{"compound": "orthorhombic Ba1 Ca2 O4 Zn1", "space_group": "Cmmm", "method": "r2SCAN", "V/N [Å^3/atom]": 14.4}
{"compound": "monoclinic H4 S3 Se1 Sr2", "space_group": "Cm", "system": "under uniaxial strain of -3% in the [001] direction, other dimensions fixed", "method": "PBE0", "calculated minimum vertical band gap [eV]": 5.207}
{"compound": "orthorhombic Mg5 O6 Zn1", "space_group": "Amm2", "method": "r2SCAN", "calculated minimum vertical band gap [eV]": 3.679}
{"compound": "tetragonal Al2 Cu1 Na1 Se4", "space_group": "I-4", "method": "PBEsol", "formation energy [eV per atom]": -0.75}
{"compound": "tetragonal Lu1 P2 Ti2 Zr1", "space_group": "I4mm", "method": "HSE12s", "calculated electronic band gap [eV]": 0.00}
{"compound": "chalcopyrite CdGeAs2", "system": "+3% uniaxial strain parallel to [110]", "method": "GAM", "total energy per atom referenced to zero strain [meV atom⁻¹]": 4.462, "uniaxial stress (tension positive) [GPa]": 1.763}
{"compound": "ZrW2S5Se", "space_group": "Cm", "system": "+2.25% biaxial strain in the (001) plane", "method": "optPBE-vdW", "minimum optical phonon frequency ω_min at the Γ point (imaginary modes negative) [cm-1]": 53.39}
{"compound": "Co5Ir", "space_group": "C2/m", "method": "PBEsol", "theoretical density [g/cm3]": 12.10, "average nearest-neighbor distance [angstrom]": 2.456, "lattice parameter a [angstrom]": 10.77, "unit-cell edge length b [angstrom]": 2.532, "lattice parameter c [angstrom]": 5.037, "angle β between the conventional lattice vectors a and c [°]": 103.4}
{"compound": "cubic Ba1 Ga1 Ir1 Ti1", "space_group": "F-43m", "method": "PBEsol", "remark": "doubtful: the cell is unstable against strain in DFT", "elastic stiffness coefficient c11 [GPa]": 130.4, "elastic stiffness coefficient c12 [GPa]": 90.87, "elastic stiffness coefficient c44 [GPa]": -60.08}
{"compound": "orthorhombic Co1 Ti3", "space_group": "Immm", "system": "strained +1.5% in shear between [100] and [001]", "method": "r2SCAN", "average nearest-neighbor distance [angstrom]": 2.541, "shortest center-to-vertex distance in the Ti coordination polyhedron [angstrom]": 2.499, "d_max from Ti to its first coordination shell [angstrom]": 3.251}
{"compound": "tetragonal Fe4 Ir1", "space_group": "I4/m", "system": "+2% uniaxial strain parallel to [110]", "method": "PBEsol", "remark": "without LO-TO splitting", "maximum zone-center phonon frequency (no LO-TO splitting) [cm-1]": 299}
{"compound": "cubic O4 Pb3 Sr1", "space_group": "Pm-3m", "method": "PBEsol", "formation energy [eV per atom]": -1.45}
{"compound": "rhombohedral S1 Sn4 Te3", "space_group": "R-3m", "system": "under uniaxial strain of +2% in the [11-20] direction, other dimensions fixed", "method": "PBEsol", "minimum optical phonon frequency ω_min at the Γ point (imaginary modes negative) [cm-1]": -47.83}
{"compound": "MnAl", "space_group": "P4/mmm", "method": "MACE-MPA-0 (machine-learned potential)", "V/N [Å^3/atom]": 13.1}
{"compound": "trigonal Eu1 In1 La1 Zn3", "space_group": "P3m1", "method": "PBEsol", "compression modulus [GPa]": 41}
{"compound": "orthorhombic Nb2 Pd3", "space_group": "Immm", "system": "-1.5% uniaxial strain parallel to [010]", "method": "MACE-MPA-0 (machine-learned potential)", "V/N [Å^3/atom]": 16.1}
{"compound": "trigonal Ca1 Ge1 In1", "space_group": "P3m1", "method": "r2SCAN", "remark": "doubtful", "ρ(300 K) [micro-ohm cm]": 69.4}
{"compound": "hexagonal C1 K2 O3", "space_group": "P63/mcm", "method": "HSE06", "theoretical density [g/cm3]": 2.503, "average nearest-neighbor distance [angstrom]": 1.788, "lattice parameter a [angstrom]": 5.529, "lattice parameter c [angstrom]": 6.925, "average nearest-neighbor distance at the 6-coordinate K site [angstrom]": 2.777, "observed": "C1 K2 O3 (P21/c): density = 2.4 g/cm³"}
{"compound": "monoclinic Lu2 O7 Ti2", "space_group": "C2/m", "method": "PBEsol", "remark": "doubtful", "average electron effective mass [m0]": 2.29}
{"compound": "chalcopyrite MgSiP2", "system": "strained +2.25% in shear between [100] and [001]", "method": "AM05", "total energy per atom referenced to zero strain [meV atom⁻¹]": 1.647, "shear stress σ_s [GPa]": 1.130}
{"compound": "trigonal Hf2 S1 Se5 Zr1", "space_group": "P3m1", "method": "r2SCAN+D3(BJ)", "average electron effective mass [m0]": 0.52}
{"compound": "trigonal Mg1 Se2 Zn1", "space_group": "P3m1", "system": "at 3 gigapascals", "method": "PET-MAD-S 1.6 (machine-learned potential)", "average κ_L at room temperature [W/m-K]": 14.79, "in-plane (⊥ c) lattice thermal conductivity at room temperature [W/m-K]": 15.42, "κ_L,c(300 K) [W/m-K]": 13.52, "mean phonon thermal conductivity κ_ph at room temperature, excluding phonon-isotope scattering [W/m-K]": 15.78}
{"compound": "monoclinic Ca1 I4 Sr1", "space_group": "P2/m", "method": "r2SCAN+D3(BJ)", "remark": "without LO-TO splitting", "maximum zone-center phonon frequency (no LO-TO splitting) [cm-1]": 192}
{"compound": "tetragonal In1 Lu2 O1 Sc1", "space_group": "P4/mmm", "method": "optB88-vdW", "near-Fermi-level density of states (DOS, window half-width ≈ 0.2 eV) [states/eV per atom]": 0.697}
{"compound": "CsRbLi4BiSb", "space_group": "Pmm2", "method": "TASK", "average electron effective mass [m0]": 0.30}
{"compound": "rhombohedral As1 Ga1 In3 P3", "space_group": "R3m", "method": "HISS", "V/N [Å^3/atom]": 24.5}
{"compound": "trigonal As1 Ga2 N1", "space_group": "P3m1", "system": "biaxially strained by +1.5% in the (11-20) plane", "method": "SevenNet-0 (machine-learned potential)", "total energy per atom referenced to zero strain [meV atom⁻¹]": 1.640, "average in-plane normal stress (+ tensile, − compressive) [GPa]": 0.951}
{"compound": "rhombohedral Si1 Sn1", "space_group": "R-3m", "method": "PET-OMat-S (machine-learned potential)", "minimum optical phonon frequency ω_min at the Γ point (imaginary modes negative) [cm-1]": 44.18}
{"compound": "MgB2GeO6", "space_group": "R-3", "system": "+4.5% biaxial strain in the (11-20) plane, other dimensions held", "method": "HISS+SOC", "calculated minimum vertical band gap [eV]": 7.057}
{"compound": "hexagonal Bi1 In2 Ni3", "space_group": "P6/mmm", "method": "HISS", "near-Fermi-level density of states (DOS, window half-width ≈ 0.2 eV) [states/eV per atom]": 0.372}
{"compound": "monoclinic Al1 Au1 S2", "space_group": "P2/c", "system": "+1.5% uniaxial strain parallel to [001]", "method": "PBEsol", "remark": "without LO-TO splitting", "maximum zone-center phonon frequency (no LO-TO splitting) [cm-1]": 438}
{"compound": "tetragonal Si2 Ti1 W1", "space_group": "P4mm", "method": "PBEsol", "ρ_0λ averaged over transport directions [10⁻¹⁶ Ω m²]": 10.84, "(ρλ)_ab [10⁻¹⁶ Ω m²]": 8.928, "ρ × λ parallel to the c axis [10⁻¹⁶ Ω m²]": 18.98, "ν_H": 0.242, "polycrystalline longitudinal sound velocity [km s⁻¹]": 6.531, "isotropic aggregate V_S [km s⁻¹]": 3.812}